Calculated properties

When one Ar atom in hydrogenated amorphous silicon nitride (SiN:H) with 20% H (modelled as Si44N62H26) (at one cell's bottleneck, in a ring of 7 Si and 7 N atoms, centred 1.12 Å from the nearest atom of the undisturbed glass, closest contact Ar to H 2.01 Å) is calculated with r2SCAN on r2SCAN+rVV10 geometries (remark: not checked against measurements; the glass is a bond-switching model), the activation energy of permeability (peak of the lowest-barrier path across the glass, gas-phase reference) is 5.50 eV and the activation energy for diffusion, from the most stable site to the top of the easiest path through the glass is 4.83 eV.
We ran r2SCAN+rVV10 on one H2O molecule in hydrogenated amorphous silicon carbide (SiC:H) with 42% H (modelled as Si40C44H60) (at one cell's bottleneck, centred 1.4 Å from the nearest atom of the undisturbed glass, closest contact H to H 1.45 Å) (remark: not checked against measurements; the glass is a bond-switching model) and found that its activation energy of permeability (peak of the lowest-barrier path across the glass, gas-phase reference) is 0.39 eV, its activation energy for diffusion, from the most stable site to the top of the easiest path through the glass is 0.83 eV and its change in the permeation barrier due to zero-point motion is 0.07 eV.
When one Ne atom in a-SiO2 (one amorphous cell, at its Si7O7 ring bottleneck, nearest atom 2.26 Å from the center in the gas-free matrix, minimum penetrant–matrix distance Ne–O 2.43 Å) is calculated with rev-vdW-DF2 on r2SCAN+rVV10 geometries (remark: not checked against measurements; a learned potential made the glass), the activation energy of permeability (peak of the lowest-barrier path across the glass, gas-phase reference) is 0.41 eV and the activation energy for diffusion, from the most stable site to the top of the easiest path through the glass is 0.51 eV.
When one NH3 molecule in C96H54 model of a-C:H at 36 at% H (one simulation cell's bottleneck, ring of 17 C atoms, centered 1.54 Å from the closest atom of the pristine glass, closest contact H···H = 1.67 Å) is calculated with PBE0-D3(BJ) on r2SCAN+rVV10 geometries (remark: not checked against measurements; the glass is a bond-switching model; for the intact gas, which may also react with the glass), the activation energy of permeability (peak of the lowest-barrier path across the glass, gas-phase reference) is 1.78 eV and the activation energy for diffusion, from the most stable site to the top of the easiest path through the glass is 2.11 eV.
We ran PBE0-D3(BJ) on r2SCAN+rVV10 geometries on one NO molecule in glassy phosphosilicate network of composition Si32P4O74 with 0.125 P atoms per Si (one cell's permeation bottleneck, inside a 12 Si/1 P/13 O ring, center 2.22 Å from the nearest original glass atom position, tightest contact 2.51 Å from O to O) (remark: not checked against measurements; the glass is a bond-switching model; the search can miss sites where the gas takes an electron or reacts) and found that its activation energy of permeability (peak of the lowest-barrier path across the glass, gas-phase reference) is 0.67 eV and its activation energy for diffusion, from the most stable site to the top of the easiest path through the glass is 0.96 eV.
We ran r2SCAN on r2SCAN+rVV10 geometries on one HCl molecule in porous organosilicate glass (SiCOH) with two methyl groups to three Si (modelled as Si27C18O45H54) (at one cell's bottleneck, centred 3.06 Å from the nearest atom of the undisturbed glass, closest contact H to H 2.10 Å) (remark: not checked against measurements; the glass is a bond-switching model; a lower path may be missing; the top is approximate, as no saddle converged) and found that its activation energy of permeability (peak of the lowest-barrier path across the glass, gas-phase reference) is -0.10 eV and its activation energy for diffusion, from the most stable site to the top of the easiest path through the glass is 0.17 eV.
We ran rev-vdW-DF2 on r2SCAN+rVV10 geometries on one H2O molecule in organosilicate glass (SiCOH) with one methyl group to three Si (modelled as Si30C10O55H30) (at one cell's bottleneck, in a ring of 13 Si and 13 O atoms, centred 1.35 Å from the nearest atom of the undisturbed glass, closest contact H to O 1.80 Å) (remark: not checked against measurements; the glass is a bond-switching model; one of the path's saddles is unconfirmed, so the barrier may be too low; a lower path may be missing) and found that its activation energy of permeability (peak of the lowest-barrier path across the glass, gas-phase reference) is 0.07 eV and its activation energy for diffusion, from the most stable site to the top of the easiest path through the glass is 0.49 eV.
When one Xe atom in organosilicate glass (SiCOH) with 25% of its bridges as Si-CH2-Si (Si32C16O48H32 model) (in the ring of 8 Si, 1 C and 7 O atoms forming one cell's bottleneck, centered 1.81 Å from the closest atom of the undeformed glass, with a closest contact of 2.71 Å between Xe and H) is calculated with PBE0-D3(BJ) on r2SCAN+rVV10 geometries (remark: not checked against measurements; the glass is a bond-switching model), the activation energy of permeability (peak of the lowest-barrier path across the glass, gas-phase reference) is 1.08 eV and the activation energy for diffusion, from the most stable site to the top of the easiest path through the glass is 1.47 eV.